When F_O in low-density a-InGaZnO4 (4.75 g/cm³) is calculated with HSE06 hybrid DFT (remark: a learned potential made the glass; not checked against measurements; a lower hop is often missed; one hop doesn't show how mobile it is), the standard deviation across sites of the lowest single-hop activation energy of F, charge +1 is 0.47 eV.